First-principles data

* Ti6CN5 (P-3m1), B substituting for N (site 3 of 3), 1 in 20: HISS mean density of states in a window of roughly ±0.4 eV centred on EF 0.285 states/eV per atom
* orthorhombic La4SbSe2S (Fmmm): DFT-r2SCAN mean density of states in a window of roughly ±0.4 eV centred on EF 0.536 states/eV per atom, ΔH_mix relative to La4SbSe3 (Pmmm) and La4SbS3 (Pmmm) 8.171 meV per atom
* monoclinic Mg2Y2Cu (C2/c), neutral magnesium monovacancy (V_Mg), simulation box of 30 atoms: SG4 mean density of states in a window of roughly ±0.4 eV centred on EF 0.908 states/eV per atom
* pyrite-type RuO2, arsenic dopant on an oxygen site (As_O), 1 of 16 replaced: DFT-PBEsol mean density of states in a window of roughly ±0.4 eV centred on EF 0.591 states/eV per atom
* AlB2-type HfB2 (P6/mmm), Ti substituting for Hf, 1 in 8: DFT-r2SCAN mean density of states in a window of roughly ±0.4 eV centred on EF 0.107 states/eV per atom
* Hf2TlC MAX phase: DFT-PBEsol mean density of states in a window of roughly ±0.4 eV centred on EF 0.271 states/eV per atom
* orthorhombic Mg5Pt6Al (Immm), neutral platinum-on-magnesium antisite (Pt_Mg) (site 2 of 3), simulation box of 24 atoms: SCAN+rVV10 mean density of states in a window of roughly ±0.4 eV centred on EF 0.243 states/eV per atom
* monoclinic Hf3Zr3Al2C2 (Cm): v2-sregTM mean density of states in a window of roughly ±0.4 eV centred on EF 0.625 states/eV per atom